Q: What does MACE-MPA-0 (machine-learned potential) give for CuLu3O6 (P-1, #2)?
A: The shear modulus (Hill average) is 65.57 GPa, the Young's modulus (Hill average) is 172.5 GPa, the Poisson's ratio (Hill average) is 0.315, the longitudinal speed of sound in a polycrystal is 5.140 km/s, the transverse speed of sound in a polycrystal is 2.669 km/s and the elastic Debye temperature is 384.8 K.

Q: What does r2SCAN+D4 give for C6H10S6 (C2, #5) (at 6 GPa)?
A: The calculated smallest direct gap is 1.534 eV.

Task: estimate the DFT-PBEsol result for lithium tetraselenophosphate (Pmn2_1, #31).
Answer: volume 22.6 Å³ per atom

Q: What does r2SCAN+rVV10 give for lutetium (P6_3/mmc, #194) (+0.75% uniaxial deformation along [11-20])?
A: The calculated band gap is 0.00 eV.
Experimentally, unstrained Lu (P63/mmc) has a band gap of 0 eV (a metal, no gap).

Task: estimate the optB88-vdW result for Ga2NbV2 (P4/mbm, #127) (remark: doubtful: it includes the strain energy of another functional's geometry).
Answer: formation energy -0.16 eV per atom

Task: estimate the PBEsol+SOC result for C2Si2U3 (I4/mmm, #139).
Answer: magnetic moment 0.43 μB per atom

Task: estimate the hybrid DFT (HSE06) result for Au5Mn3 (Cmmm, #65) (at 6 GPa).
Answer: volume 16.5 Å³ per atom

Task: estimate the DFT-PBEsol result for CGaV2 (P6_3/mmc, #194) (+0.5% uniaxial deformation along [1-100]).
Answer: density of states within about 0.2 eV of the Fermi level 0.559 states/eV per atom, energy relative to the unstrained cell 0.263 meV/atom and uniaxial stress, positive in tension 1.520 GPa

Task: estimate the MACE-MPA-0 (machine-learned potential) result for Li5O4Sb (C2/m, #12).
Answer: formation energy -1.77 eV per atom

Q: What does GFN1-xTB (tight binding) give for C5SiTi4 (R3m, #160) (remark: doubtful: it relaxed to a cell whose proportions differ from the given one's by over 8%; without LO-TO splitting)?
A: The highest zone-center phonon is 1560 cm⁻¹.

Q: What does DFT-PBEsol give for minium (red lead) (biaxial ε∥ = -1%, (100) plane)?
A: The electron effective mass is 0.36 electron masses.

Q: What does hybrid DFT (HSE06) give for cubic calcium titanate (Pm-3m, #221)?
A: The calculated band gap is 3.40 eV.
When CaTiO3 (Pnma) is measured, the band gap is 3.5 eV (powder).

Task: estimate the DFT-PBEsol result for Co2Ni5Ru3 (R-3m, #166).
Answer: magnetic moment 0.17 μB per atom

Q: What does DFT (r2SCAN) give for La2Pt3Ag3 (Amm2) (+2.4% biaxial strain in the (001) plane)?
A: The volume is 21.6 Å³ per atom.

Task: estimate the DFT-PBEsol result for Bi2MgSn (P4/mmm, #123).
Answer: volume 27.2 Å³ per atom

Q: What does EAM (force field) give for AgCu2Pd (P4/mmm, #123)?
A: The lowest optical phonon at the zone centre (negative if imaginary) is 110.5 cm⁻¹.